Calculated properties

Compound & Case & Theory & Remark & Hf 4f7/2 BE (vs. E_vac of the adsorbate-free surface, one-point calibration to experiment) [eV] \\
\hline
amorphous HfO2 with 6.7 OH groups/nm² & surface Hf atom (bonded to 6 O, and to O of the adsorbate; 3.0 Å below the adsorbate-free surface's top heavy atom) beside intact adsorbed MeOH, adsorbed at an areal density of 0.84/nm² & HSE06 ΔSCF on r2SCAN+rVV10 geometries & its lab check passed, but had no case like this; one small patch, and a learned potential made the glass; its calibration, in a metal, may not carry over; less sure for a transition metal in a compound & 20.93 \\